Calculated properties

According to r2SCAN+rVV10, the reaction O-H* + SiMe3(OEt) → O-SiMe3* + EtOH (first ligand exchange) on α-cristobalite SiO2(101) with 4.9 single silanols per nm² (1.63 nm² cell) has a Bader charge of the reacting H atom at the transition state of 0.67 e and a Bader charge of the reacting Si atom at the transition state of 3.02 e.
At the r2SCAN+rVV10 level, the reaction O-H* + HfCp(NMe2)3 → O-Hf(C5H5)(NMe2)2* + HNMe2 (HfCp(NMe2)3 = (cyclopentadienyl)tris(dimethylamido)hafnium) at a full inhibitor layer of butylamine (bound by BuNH2 + OH* → C4H10N* + H2O; 4.2 per nm²), less one molecule per cell, on amorphous HfO2 film surface with an areal OH density of 6.7/nm² (1.19 nm² supercell) (remark: a surface atom is drawn up, over an unknown barrier; one patch of a glass that a learned potential made) shows a Bader charge of the reacting H atom at the transition state of 0.59 e, a Bader charge of the reacting Hf atom at the transition state of 2.42 e and a Bader charge of the reacting N atom at the transition state of -1.19 e.